First-principles data

At the r²SCAN level, tantalum tungsten boride (Ta$_{3}$WB$_{4}$) (space group Amm2) shows a formation energy of -0.76 eV atom⁻¹.

According to r2SCAN+rVV10, zinc neptunium bromide (ZnNpBr$_{6}$) (space group P-31m) has a Zn–Br nearest-neighbor distance of 2.63 angstrom and a Np–Br nearest-neighbor distance of 2.76 angstrom.

According to r²SCAN, calcium sulfite (CaSO$_{3}$) (space group P2$_{1}$/c) has a cell volume per atom of 13.1 Å^3/atom.

At the r²SCAN level, intermetallic La$_{4}$ZnGa$_{2}$ (space group R-3m) shows a La–Ga nearest-neighbor distance of 3.17 angstrom and a La–Zn nearest-neighbor distance of 3.25 angstrom.

According to r2SCAN shifted to the HSE06 gap, K2AgGa3F12 (space group R-3m) has a direct absorption onset at α = 1 μm⁻¹ of 7.09 eV, a computed onset energy in excess of the band gap E$_{g}$ of 2.11 eV, a direct absorption onset at α = 10 μm⁻¹ of 8.35 eV, a direct contribution to the absorption coefficient at 589 nm of 0.00 per μm and a maximum theoretical PV efficiency for a 0.5-micrometer-thick absorber (direct absorption only) of 0.0 %.

At the r²SCAN level, lithium lanthanum tantalum oxide (Li$_{2}$LaTa$_{2}$O$_{7}$) (space group I4/mmm) shows an interband part of Im ε(ω) at a photon energy of 0.5 eV of 0.66, an interband part of Im ε(ω) at a photon energy of 0.75 eV of 6.4, an interband part of Im ε(ω) at a photon energy of 1 eV of 3.5, an interband part of Im ε(ω) at a photon energy of 1.25 eV of 2.6, an interband part of Im ε(ω) at a photon energy of 1.5 eV of 2.2 and an interband part of Im ε(ω) at a photon energy of 2 eV of 0.53.

At the r²SCAN level, Ta3Mn4Al (space group P4/mmm) shows a D(E$_{F}$) of 0.33 per eV per atom.

According to r²SCAN, strontium copper silicide (Sr$_{3}$Cu$_{2}$Si$_{3}$) (space group Cmcm) has a Bader partial charge averaged over Sr sites of 1.36 e, a Bader partial charge averaged over Cu sites of -0.53 e and a Bader partial charge averaged over Si sites of -1.00 e.